crystal & space group & case & method & substitution energy [eV] \\
\hline
Al$_{2}$Ti$_{4}$CN & P-3m1 & silicon substitutional on aluminum, 1 in every 8 substituted & PET-OMAD-S (machine-learned potential) & -0.5 \\